Simulation summary

When the diamond cubic tin (110) surface (H-terminated 11.5 Å slab) is calculated with LDA, the electron affinity is 3.85 eV. We ran optB88-vdW on a two-dimensional crystal of monoclinic HfSSe [P2_1/m] (3 monolayers) and found that its electron affinity is 5.30 eV. We ran PBEsol on the rhombohedral LiInAsCl (11-20) surface [R3m] (4.2 Å thick) and found that its electron affinity is 3.26 eV. We ran PBEsol on a two-dimensional crystal of ordered Sn0.5Ge0.5Se2 and found that its electron affinity is 5.52 eV. We ran r2SCAN on the beta-silver telluride (010) surface (4.4 Å thick) and found that its electron affinity is 3.84 eV. When the monoclinic In3Al2P3As2 (010) surface [Cm] (6.1 Å thick) is calculated with PBE, the electron affinity is 4.64 eV. We ran PBEsol+D3 on the tetragonal ordered Mg0.2Zn0.8S (100) surface [I-4] (8.6 Å thick) and found that its electron affinity is 4.08 eV. We ran PBE+D3(BJ) on a two-dimensional crystal of monoclinic In2GaSe3 [Cm] (number of layers: 1) and found that its electron affinity is 4.25 eV. When a two-dimensional crystal of InGa2Te3 is calculated with r2SCAN, the electron affinity is 3.74 eV. When a two-dimensional crystal of trigonal Cd2AsI [P3m1] (number of layers: 1) is calculated with r2SCAN+D3(BJ) (remark: doubtful), the electron affinity is 3.70 eV. We ran rev-vdW-DF2 on the (001) surface of ZnAs [Pbca] (3.8 Å film) and found that its electron affinity is 3.88 eV. We ran PBE0@PBE on the antifluorite rubidium selenide (110) surface [Fm-3m] (11.5 Å thick) and found that its electron affinity is 1.29 eV. We ran PBE0@PBE on the (11-20) surface of Al4PAs2Sb [P3m1] (6.1 Å film) and found that its electron affinity is 3.90 eV. We ran PBEsol on a two-dimensional crystal of monoclinic WMo2S3Se3 [Cm] (number of layers: 1) (remark: doubtful) and found that its electron affinity is 3.78 eV. We ran r2SCAN+D4+SOC on a (11-20) film of ZnSe (about 8 Å thick, with Te for the outermost Se) and found that its electron affinity is 3.20 eV. When the orthorhombic SnSeS (110) surface [Imma] (10.6 Å thick) is calculated with HSE06@PBE, the electron affinity is 5.05 eV. When the (10-10) surface of ScIn2Al3N6 [P31m] (9.8 Å film) is calculated with PBEsol, the electron affinity is 3.84 eV. When a (10-10) film of CdSe (about 11 Å thick, with Te for the outermost Se) is calculated with PBEsol, the electron affinity is 4.24 eV. When the tetragonal silver gallium sulfide (110) surface (18.0 Å thick) is calculated with PBEsol, the electron affinity is 4.51 eV. When a two-dimensional crystal of molybdenum disulfide (MoS2) is calculated with LDA, the electron affinity is 4.28 eV. When the orthorhombic strontium zirconate (001) surface [Pnma] (11.5 Å thick) is calculated with r2SCAN+rVV10, the electron affinity is 1.78 eV. When a (110) slab of aluminum arsenide (AlAs) (4.1 Å thick) is calculated with PBE+D4, the electron affinity is 3.78 eV. In the lab, AlAs (F-43m) shows an electron affinity of 3.5 eV (300 K). When a sheet of ZrSSe [P3m1] (2 layers) is calculated with rev-vdW-DF2 (remark: doubtful), the electron affinity is 5.37 eV. We ran revPBE+D3(BJ) on the orthorhombic Hg2ZnTe3 (100) surface [Imm2] (9.1 Å thick) and found that its electron affinity is 4.07 eV.